- FeZnTe$_2$ in #115, +3.6% uniaxial strain along [110]: rev-vdW-DF2 volume 25.1 Å³ per atom
- wurtzite AlP in #186, +2% uniaxial strain along [1-100]: GFN1-xTB (tight binding) volume 21.7 Å³ per atom
- FeZnO2 in C2/m, on the lattice of FeNiO2: DFT (PBE) largest spin moment on one atom 3.255 μB
- Pb$_5$SSe$_4$ in #71, +2.4% uniaxial strain along [001]: DFT (r2SCAN) hole mass (harmonic mean over directions) 0.144 m_e, energy relative to the unstrained cell 2.996 meV/atom, uniaxial stress, positive in tension 1.404 GPa
- Pb$_5$CdS$_4$Se$_2$ in #12: DFT (PBE) volume 27.1 Å³ per atom
- cubic Laves phase YIr$_2$, -0.5% biaxial strain in the (001) plane: DFT (PBE) density of states within about 0.2 eV of the Fermi level 0.596 states/eV per atom
- SrAuAs in P63/mmc, +3% biaxial strain in the (10-10) plane: DFT (PBE) volume 26.5 Å³ per atom
- Nb$_2$TiVO$_8$ in #47: DFT (r2SCAN) net magnetic moment 0.23 μB per atom
- alpha-Ga$_4$GeO$_8$: BLYP mean electron effective mass 0.22 electron masses
- Sr$_3$ReH$_7$ in #194, -3% uniaxial strain along [0001]: DFT (PBEsol) energy relative to the unstrained cell 4.571 meV/atom, uniaxial stress, positive in tension -3.033 GPa
- 2H-SnS$_2$ in #164, at 3 GPa: hybrid DFT (HSE06) calculated smallest direct gap 2.235 eV [lab value: SnS2 (CdI2 type, P-3m1) at ambient pressure: smallest direct gap 2.88 eV (single crystal, forbidden direct transitions, optical absorption)]
- Al$_5$BN$_6$ in #146, +1% biaxial strain in the (0001) plane: DFT (PBEsol) strain normal to the (0001) plane -0.648 %